First-principles data

crystal, symmetry, theory, density of states at the Fermi level [per eV per atom]
In2AsSe, R-3m, r2SCAN, 0.19
Tm5Co4Ge10, P4/mbm, r2SCAN, 0.44
Hf2CuN, Cmcm, r2SCAN, 0.35
Ta5Ga2Si, I4/mcm, r2SCAN, 0.40
Ba3AmTa2O9, P-3m1, r2SCAN, 0.22
Sr4PdIn3, Pmm2, r2SCAN, 0.54
Co3RhSe8, C2/m, r2SCAN+rVV10, 0.62
La2Pd3GaAs4, P-4m2, r2SCAN, 0.47